DFT results

Task: estimate the r²SCAN result for tetragonal DyS₂ (P4/nmm).
Answer: formation enthalpy -1.9 eV atom⁻¹

Task: estimate the r²SCAN result for monoclinic W₁₅HfB₁₆ (C2).
Answer: calculated density 15.43 g/cm^3, formation energy ΔEcp relative to the most competing phases 28 meV/atom, E_coh per atom 7.43 eV atom⁻¹ and DOS at the Fermi level 0.37 per eV per atom

Q: What does r²SCAN give for orthorhombic SnNb (Pnma)?
A: The bulk modulus B0 is 115 GPa.

Q: What does r2SCAN+rVV10 give for the (100) surface plane of monoclinic InRb₂Ge₄As₇ (Cm) (remark: may be polar)?
A: The surface energy γ is 0.4 J m-2.